First-principles data

| compound | space group | system | theory | nearest-neighbor distance averaged over all atoms [angstrom] | shortest center-to-vertex distance in the Mn coordination polyhedron [angstrom] | distance from manganese to the furthest atom in its first coordination sphere [angstrom] |
|---|---|---|---|---|---|---|
| Mn2PtGa | Pmmm | +2% uniaxial strain along [010], other dimensions held | GGA-PBEsol | 2.623 | 2.621 | 2.748 |